First-principles data

| crystal | space group | system | theory | remark | result |
|---|---|---|---|---|---|
| unmodified HfO₂(1̄11) in the monoclinic phase | - | ordered monolayer of the alcohol C10H5F17O (R-OH → RO* + H*, R = 1H,1H,2H,2H-perfluorodecyl, H* on a surface anion), molecular coverage 2.29 nm⁻², 1 per periodic cell | r2SCAN+rVV10 on rev-vdW-DF2 geometries | not checked against measurements | SAM formation energy per molecule vs the unfunctionalized surface and gas-phase precursor (negative if exothermic) -2.65 eV |
| one Ta atom on free-standing pristine monolayer GaSe | - | - | rev-vdW-DF2 on r2SCAN+rVV10 geometries | not checked against measurements; the highest hop lies on one face, not in the crossing; a lower state that displaces an atom of the sheet isn't counted | permeation barrier across the sheet, referenced to the lowest-energy site 3.36 eV |
| ZrSi2 | Cmcm | Zr vacancy | r²SCAN | not checked against measurements; a lower path may exist | migration volume ΔVm (∥ a) 10.5 Å3; Vineyard attempt frequency along a 140 THz; modulus of the transition state's imaginary vibrational frequency for the jump along the a axis 3.3 THz |
| the gas-phase ion-pair formation e⁻ + Sr(O2CH)2 → Sr(O2CH)⁺ + O2CH⁻ + e⁻ | - | - | B2GP-PLYP-D3(BJ)//ωB97X-D3(BJ) | not checked against measurements | thermodynamic threshold (T = 0 K) 7.32 eV |